PBEsol predicts that rutile TiO2 with 2 Al for Ti and 1 O vacancy in 16 formula units (lowest arrangement found, (101) film at +2% biaxial strain, space group P1, the ideal rutile cell's axes) (remark: not checked against measurements; the rutile cell can't hold a distortion that may lower it; for one orientation of the dopants; undoped rutile TiO2 comes out much too soft; includes local shifts around the defects) has a mean polar displacement of Ti along a of 0.017 Å, a mean polar displacement of Ti along b of 0.025 Å and a mean polar displacement of Ti along c of 0.057 Å.

r²SCAN ΔSCF on HSE06 geometries predicts that a Ga atom (bonded to 3 N at 1.87 Å; 2.2 Å from the defect's centre; 1.3 Å into the GaN from the interface at the Ga face (0001) of GaN) at an O vacancy (charge +2; 0.8 Å into the amorphous Al2O3 from the interface at the Ga face (0001) of GaN) in a stack of Al2O3 on GaN(0001) (remark: atoms' shifts narrowly missed their lab check; one small model of the interface; the glass has partly ordered; includes a wider rearrangement of the stack) has a core-level Ga 2p binding-energy shift (relative to the mean line inside the GaN without the defect) of 1.57 eV.

RPBE on rescaled r²SCAN geometries predicts that Os [P6$_3$/mmc, no. 194] (remark: not checked against measurements) has a bulk ballistic conductance per area at 300 K (along [10-10]) of 1.12 ×10¹⁵ S/m².

PBEsol gives the band of the rock of CH3 bonded to N (mixed with the antisymmetric deformation of CH3 bonded to N; the highest in wavenumber of 3 such; 3 modes per cell) at the reacting site after the step Ge-H* + Hf(NMe2)4 → Ge-Hf(NMe2)3* + HNMe2 on dimerized Ge(100) slab (2×1 reconstruction, one terminal H per dimer atom) (1.3 nm² supercell) (remark: the product may have lower forms) a harmonic wavenumber (intensity-weighted mean) of 1244 cm-1.

PBEsol ΔSCF on r²SCAN+rVV10 geometries gives a C atom (in C6H10; bonded to 2 C, and to Si of the surface) of reacted 3-hexyne (turned into C6H10Cl (with Cl from the slab, on Si)) on silicon (100) surface in the 2×1 reconstruction with one chlorine atom bonded to each dimer atom (adsorbed at a surface density of 0.85 × 10¹⁴ per cm²) (remark: other products may be lower) a core-level C 1s binding energy (from the vacuum level of the adsorbate-free surface, calibrated to one measured line) of 289.35 eV.

PBE0-D3(BJ)//ωB97X-D3(BJ) predicts that Cl atom loss from gaseous SiCl(OH)$_3$ to form Si(OH)$_3$ (remark: not checked against measurements) has a bond dissociation energy at 0 K of 4.96 eV.

scalar-relativistic Hartree-Fock gives an isolated pair of neutral Rb and In atoms (lowest electronic state found, head-on collision, by centre-of-mass energy) (remark: not checked against measurements) a distance of closest approach (at 1000 eV) of 0.684 Å and a distance of closest approach (at 3000 eV) of 0.4802 Å.

r²SCAN molecular dynamics predicts that one impact of a neutral 4 eV Xe atom on Pt(111) without adsorbates (incidence angle 45° from the surface normal, impact parameters 0.70 and 1.57 Å to two top-layer Pt atoms, slab at 0 K, depth measured from the topmost host atom, positive inward) (remark: one trajectory, not a mean) has a gain in potential energy (at 401.1 fs) of 0.56 eV and a gain in potential energy (at 443.1 fs) of 0.74 eV.

r²SCAN+rVV10 predicts that the reaction O-H* + Ru(EtCp)2 → O-Ru(EtCp)* + EtCpH (Ru(EtCp)2 = bis(ethylcyclopentadienyl)ruthenium) at a full inhibitor layer of bis(dimethylamino)dimethylsilane (bound by SiMe2(NMe2)2 + H* → SiC4H12N* + C2H7N; 2.0 per nm²), less one molecule per cell, on OH-terminated amorphous TiO$_2$ (4.1 OH nm⁻²) (1.46 nm² surface unit cell) (remark: not checked against measurements; one patch of a glass that a learned potential made) has a reaction energy (from the separated reactants to the adsorbed products) of 0.05 eV and a reaction energy (from the separated reactants to the separated products) of 1.47 eV.

r²SCAN-D4//rev-vdW-DF2 predicts that solid Hf(C9H27Si4)(NMe2)3 (C9H27Si4 has SMILES C[Si](C)(C)[Si-]([Si](C)(C)C)[Si](C)(C)C) (molecular crystal, SG R3c, 2 f.u./primitive cell) (remark: the same calculation in rev-vdW-DF2 missed its lab check on differences between like compounds; melting and decomposition are ignored; this method overstates metal-organics' vapor pressures, on average over tenfold) has a log10 of the vapor pressure in Pa (25 °C) of -2.8, a log10 of the vapor pressure in Pa (125 °C) of 2.3, a log10 of the vapor pressure in Pa (175 °C) of 4.0, a log10 of the vapor pressure in Pa (225 °C) of 5.4 and a sublimation temperature at a vapor pressure of 1 Torr of 393 K.

PBEsol on rescaled r²SCAN geometries predicts that a v$_\text{Si}^{0}$ center in VSi$_2$ [P6$_2$22, no. 180] (reference state for the removed atom: pure Si) (remark: not checked against measurements) has a defect formation energy of 2.5 eV.

PBEsol ΔSCF on r²SCAN geometries gives the Mg$_\text{Si}$–H$_\text{i}$ pair in 4H-SiC (4H polytype, charge -1, on the Si site with 4 C at 1.88 to 1.89 Å, atom: Mg with 1 H at 1.73 Å and 4 C at 2.00 to 2.55 Å, part of the defect) (remark: such values missed their lab check, which had only other elements; the frozen core may make Mg's shifts 10 to 20% too large) a core-level Mg 2p binding-energy shift (relative to Mg on Si's site at charge -2) of 1.03 eV.

r²SCAN+rVV10 predicts that the reaction B-N + H2 → B-H + H-N of one molecule with one B-N bond in amorphous sp²-bonded BN (at one 1.46 Å bond picked as typical, with the attacked B bonded to 3 N, and the leaving N to 3 B at angles of 119° and 129° to the bond) (remark: the glass is a bond-switching model; the attacked bond doesn't fully break) has a zero-point correction to the transition-state energy (relative to the free gas and the empty glass) of 0.12 eV and a zero-point correction to the reaction energy (from the free gas and the empty glass) of 0.30 eV.

harmonic transition-state theory on r²SCAN+rVV10//rev-vdW-DF2 gives the reaction MoH2Cp2* + H* → MoH2(Cp)* + CpH* on Mo(110) precovered with 4.6 H per nm² (1.75 nm² surface supercell) (remark: the same calculation in rev-vdW-DF2 missed its lab check on clean surfaces' barriers; the barrier may be too low, as DFT didn't follow the whole path; DFT didn't follow the whole path; may be too fast, as any rise to the separated fragments isn't counted) a log10 of the forward rate constant in s⁻¹ (200 °C, per site at unit coverages) of -1.5, a log10 of the forward rate constant in s⁻¹ (300 °C, per site at unit coverages) of 1.0 and a log10 of the forward rate constant in s⁻¹ (400 °C, per site at unit coverages) of 2.8.

DD-PBE0 on r²SCAN geometries predicts that amorphous Si$_2$N$_2$O with one added Co atom (charge state -1, E$_F$ at midgap, averaged over the lowest-energy site of each cell) (remark: not checked against measurements; a learned potential made the glass; the guest binds to a flaw of the glass in some cells; the glass settled further in some cells; this method may prefer other sites) has a solution energy (against a free Co atom) of -0.64 eV.

HSE06 predicts that a Mn$_\text{Ga}$ center in InGaZnO$_4$ [P2/m, no. 10] (Ga and Zn ordered in rows, charge 0, spin 2, about Cs symmetry, nucleus: Ga with 5 O at 1.87 to 2.18 Å, 3.33 Å from the atom with the most spin, mean of 2 alike) (remark: the isotropic part lacks core polarization) has a principal ⁶⁹Ga hyperfine value (smallest in size) of 10.5 MHz, a principal ⁶⁹Ga hyperfine value (middle in size) of 11.0 MHz and a principal ⁶⁹Ga hyperfine value (largest in size) of 12.8 MHz.